Q: What does HSE06 give for Pd4Ni2Si5Ge3 in Cm (remark: doubtful: it includes the strain energy of another functional's geometry)?
A: The mixing enthalpy with respect to R-3m Pd2NiGe4 and R-3m Pd2NiSi4 is 8.195 meV/atom.